DFT results

an isolated pair of neutral Nb and Bi atoms, lowest electronic state found, head-on collision, by centre-of-mass energy by scalar-relativistic CCSD(T) (remark: not checked against measurements; lacks spin-orbit coupling, which matters here) -> distance of closest approach (at 1 eV) 2.085 Å, distance of closest approach (at 3 eV) 2.000 Å, distance of closest approach (at 10 eV) 1.816 Å, distance of closest approach (at 100 eV) 1.275 Å, distance of closest approach (at 300 eV) 1.001 Å